## reaction ZrCl4* + Al* → ZrCl3* + AlCl* on Al-terminated D023-ZrAl3(110)
harmonic transition-state theory on rev-vdW-DF2 results
remark: this method missed its lab check on barriers; the saddle is only one stage's, and another may be higher; the barrier may be too low, as DFT didn't follow the whole path; DFT didn't follow the whole path
log10 k_fwd (s⁻¹ per site, unit coverages) at 200 °C: 1.3
log10 k_fwd (s⁻¹ per site, unit coverages) at 300 °C: 3.3
log10 k_fwd (s⁻¹ per site, unit coverages) at 400 °C: 4.7
log10 of the reverse rate constant in s⁻¹ at 300 °C, per site at unit coverages: 9.4